interstitial N at the coincidence interface of NiAl(110) with N-terminated wurtzite AlN(000-1), 0.93 nm² of interface per solute atom, surface cell ratio 8:11, relative rotation 12.4°, residual AlN strain 3.7% / -2.7% | r2SCAN (remark: not checked against measurements; an idealized interface, with no sites tried inside the AlN) | most negative segregation energy from an interstitial site in bulk NiAl (negative if segregation is favoured): -2.21 eV